Crystal & Symmetry & Functional & Calculated band gap [eV] \\
\hline
ThH₂Br₂ & Cmcm, #63 & hybrid DFT (HSE06) & 0.6 \\